According to PBEsol, ordered In₀.₈Ga₀.₂As₀.₂Sb₀.₈(100) [I4̄m2, #119] (4.5 Å film) has an electron affinity of 4.0 eV. At the PBEsol+DMFT level, a neutral carbon-site vacancy in VW₃CN₃ [P3m1, #156] (32-atom cell) shows a largest lasting moment of a d shell in the paramagnet of 0.174 μB and a largest instantaneous moment of a d shell of 1.758 μB. According to PBEsol, MnFe [P6̄m2, #187] has a formation energy of -0.1 eV per atom. According to HSE06, Ta₁₀BiSb [C2/m, #12] has a density of states within about 0.4 eV of the Fermi level of 0.506 states/eV per atom. According to r2SCAN, CaCo₄As₂(100) [P4₂/mnm, #136] (14.4 Å film) has a magnetic moment of 1.0 μB per atom. According to HSE06, TiNb₂Ge [Cmcm, #63] has a calculated band gap of 0.0 eV. According to PBEsol, a (001) thin film of RbAgS₃ (about 10 Å thick (on the ordered crystal's own axes)) has a lattice constant a of 6.130 Å, a lattice constant b of 12.03 Å, a mean distance to the nearest neighbour of 2.387 Å and a height between the outermost atoms of 9.550 Å. According to BEEF-vdW, a neutral Ag vacancy (site 3 of 3) in Ag5Al [Cmmm] (36-atom cell) has a density of states within about 0.4 eV of the Fermi level of 0.305 states/eV per atom.